Calculated properties

DFT-PBEsol run on KCsSeF6 in P312 finished: direction-averaged optical dielectric constant = 2.108, direction-averaged n(0) = 1.452, Δn (n_e − n_o) = -0.023, wavenumber of the lowest-lying optical phonon at the Brillouin zone centre (negative if imaginary) = 10.32 1/cm
DFT-r2SCAN run on BiAg5Ba2Se5S in Cm finished: direction-averaged optical dielectric constant = 8.608, direction-averaged n(0) = 2.934
DFT-r2SCAN run on In4CsI5 in I4/m finished: direction-averaged optical dielectric constant = 5.311, direction-averaged n(0) = 2.304
DFT-r2SCAN run on ordered RbAuSe0.5Te0.25S0.25 in Imm2, pressurized to 2 GPa finished: direction-averaged optical dielectric constant = 4.879, direction-averaged n(0) = 2.209
DFT-PBEsol run on Pb3BeSTe3 in R3m (remark: doubtful) finished: direction-averaged optical dielectric constant = 12.91, direction-averaged n(0) = 3.593
DFT-PBEsol run on LaSeO3Cl in P2_1/m finished: direction-averaged optical dielectric constant = 3.107, direction-averaged n(0) = 1.763
r2SCAN+D4 run on NaCuC2 in P4/mmm, -2% biaxial strain in the (110) plane (remark: doubtful) finished: direction-averaged optical dielectric constant = 4.853, direction-averaged n(0) = 2.203
DFT-PBEsol run on NaSr2AcTe2Se2 in P2/m, +3% uniaxial strain along [010] (remark: doubtful) finished: direction-averaged optical dielectric constant = 6.107, direction-averaged n(0) = 2.471
DFT-PBEsol run on ZnBeTe2 in Pmc2_1 finished: direction-averaged optical dielectric constant = 8.151, direction-averaged n(0) = 2.855
DFT-PBEsol run on TaKO2 in P6_3/mmc (remark: doubtful) finished: direction-averaged optical dielectric constant = 7.835, direction-averaged n(0) = 2.799
DFT-PBEsol run on Cd3Be2STe4 in Imm2, pressurized to 4 GPa (remark: doubtful) finished: direction-averaged optical dielectric constant = 8.339, direction-averaged n(0) = 2.888
DFT-r2SCAN run on ordered In0.5Al0.5P0.75As0.25 in R3m, uniaxial strain ∥ [0001]: +2% (remark: doubtful) finished: direction-averaged optical dielectric constant = 8.820, direction-averaged n(0) = 2.970
EV93 run on TiF4 in Fdd2 finished: direction-averaged optical dielectric constant = 2.584, direction-averaged n(0) = 1.607
DFT-PBEsol run on Y2OH4 in R-3m (remark: doubtful) finished: direction-averaged optical dielectric constant = 7.947, direction-averaged n(0) = 2.819
PBEsol+D3(BJ) run on CdSbO2Cl in P2_1/m finished: direction-averaged optical dielectric constant = 4.702, direction-averaged n(0) = 2.168
DFT-PBEsol run on BeRbK3As2 in R3m (remark: doubtful) finished: direction-averaged optical dielectric constant = 4.746, direction-averaged n(0) = 2.179
DFT-PBEsol run on BiSb3O2Se4 in Cm (remark: doubtful) finished: direction-averaged optical dielectric constant = 18.98, direction-averaged n(0) = 4.357
DFT-PBEsol run on ordered ZnSiAs0.5P1.5 in C2 (remark: doubtful) finished: direction-averaged optical dielectric constant = 11.32, direction-averaged n(0) = 3.364
r2SCAN+D3(BJ) run on ordered Rb0.5K0.5Sr0.25Ca0.75Sb in Fmm2 finished: direction-averaged optical dielectric constant = 5.438, direction-averaged n(0) = 2.332
DFT-r2SCAN run on AuRb2Cs2Br3 in Cmmm finished: direction-averaged optical dielectric constant = 2.683, direction-averaged n(0) = 1.638
r2SCAN+D4 run on CaMgPO4F in C2/c finished: direction-averaged optical dielectric constant = 2.623, direction-averaged n(0) = 1.619 [measured: refractive index = 1.594 (isokite, at 589 nm, monoclinic)]
DFT-PBEsol run on Bi2Ca2Sr2S in I4/mmm (remark: doubtful) finished: direction-averaged optical dielectric constant = 11.54, direction-averaged n(0) = 3.397
DFT-PBEsol run on Zn4S3Te in I-42m finished: direction-averaged optical dielectric constant = 6.933, direction-averaged n(0) = 2.633, Δn (n_e − n_o) = 0.016
DFT-PBEsol run on HfTl2Br2I4 in C2/m finished: direction-averaged optical dielectric constant = 5.711, direction-averaged n(0) = 2.390
DFT-PBEsol run on PbCa3S4 in P4/mmm, pressurized to 4 GPa (remark: doubtful) finished: direction-averaged optical dielectric constant = 8.524, direction-averaged n(0) = 2.920
DFT-r2SCAN run on TaPO5 in P4/nmm finished: direction-averaged optical dielectric constant = 3.716, direction-averaged n(0) = 1.928, Δn (n_e − n_o) = 0.053
PBEsol+D3(BJ) run on chalcopyrite AgAlS2 in I-42d finished: direction-averaged optical dielectric constant = 6.195, direction-averaged n(0) = 2.489, Δn (n_e − n_o) = -0.076 [measured: refractive index = 2.3 (chalcopyrite)]
DFT-PBEsol run on LaSO3Cl in P2_1/m finished: direction-averaged optical dielectric constant = 2.981, direction-averaged n(0) = 1.727
DFT-PBEsol run on ordered Mg0.4Zn0.2Cd0.4O in Imm2 (remark: doubtful) finished: direction-averaged optical dielectric constant = 4.960, direction-averaged n(0) = 2.227
HLE16 run on Mg2Si2P3Bi in C2 finished: direction-averaged optical dielectric constant = 8.602, direction-averaged n(0) = 2.933
AM05 run on Y2CaO4 in Fd-3m finished: direction-averaged optical dielectric constant = 3.725, direction-averaged n(0) = 1.930, Δn (n_e − n_o) = 0.000
DFT-PBEsol run on GaInZnTe4 in I-4 (remark: doubtful) finished: direction-averaged optical dielectric constant = 11.21, direction-averaged n(0) = 3.348